WC run on (0001) dhcp cobalt surface (space group P63/mmc), 13.9 Å slab finished: magnetization M = 1.60 μB per atom
DFT (PBEsol) run on CoCu4 (space group C2/m) finished: magnetization M = 0.28 μB per atom
DFT (PBE) run on Ti2GaSi, (010) slab, roughly 10 angstroms thick, using the ordered phase's crystallographic axes, outermost gallium atoms replaced by aluminum finished: magnetization M = 0.21 μB per atom
DFT (r2SCAN) run on vanadium dioxide(B), (100) slab, 17.2 Å slab finished: magnetization M = 0.33 μB per atom
DFT (PBEsol) run on FeNiB (space group Ima2) finished: magnetization M = 0.68 μB per atom
DFT (r2SCAN) run on nickel (space group Fm-3m) finished: magnetization M = 0.73 μB per atom [expt.: saturation moment per atom = 0.62 μB (0 K)]
DFT (PBEsol) run on niobium nitride, (10-10) slab, ~10 Å thick, outermost Nb replaced by Mo finished: magnetization M = 0.17 μB per atom
DFT (PBE) run on (10-10) CoAl2 surface (space group P-3m1), 7.1 Å slab finished: magnetization M = 0.47 μB per atom
DFT (r2SCAN) run on MnMoN2 (space group P63/mmc), (11-20) surface, 4.2 Å film finished: magnetization M = 0.45 μB per atom
AM05 run on (10-10) NiAs-type chromium antimonide surface, 6.7 Å slab finished: magnetization M = 1.42 μB per atom
DFT (PBE) run on (001) Fe4B3 surface (space group C2/c), 11.2 Å slab finished: magnetization M = 0.95 μB per atom
DFT (PBE) run on FeCo2 (space group P-3m1) finished: magnetization M = 1.95 μB per atom
DFT (PBE) run on (11-20) NaCrSSe surface (space group R3m), 7.4 Å slab finished: magnetization M = 0.75 μB per atom
r²SCAN+rVV10 run on iron(II) iodide (space group P-3m1), two-dimensional structure, 2-layer-thick film (remark: not the ground state) finished: magnetization M = 1.33 μB per atom
DFT (PBEsol) run on (111) alpha-iron surface, 8.9 Å slab finished: magnetization M = 2.29 μB per atom
DFT (LDA) run on MnFe2Co (space group P4mm) finished: magnetization M = 2.02 μB per atom
DFT (PBEsol) run on Ba2PrSbO6 (space group Fm-3m) finished: magnetization M = 0.20 μB per atom
DFT (LDA) run on Sr2MoCrO6 (space group P4/mmm) (remark: not the ground state) finished: magnetization M = 0.19 μB per atom
DFT (PBE) run on (100) Fe5Ni surface (space group Cmmm), 8.1 Å slab finished: magnetization M = 2.38 μB per atom
WC run on CoPt, (110) slab, ~11 Å thick, outermost Pt replaced by Al finished: magnetization M = 0.84 μB per atom
DFT (LDA) run on rhodium, (110) slab, ~8 Å thick, outermost Rh replaced by Fe finished: magnetization M = 1.15 μB per atom
DFT (PBE) run on LiLa2RuO6 (space group P21/c) (remark: not the ground state) finished: magnetization M = 0.30 μB per atom
WC run on (110) B2 NiMn surface (space group Pm-3m), 8.1 Å slab finished: magnetization M = 2.17 μB per atom
MS2 run on TiTaO4 (space group Cmmm) finished: magnetization M = 0.11 μB per atom